Calculated properties

We ran PBE on AlBP2 (Pm, monoclinic) (+0.5% uniaxial strain along [001]) and found that its electron effective mass is 0.38 m_e.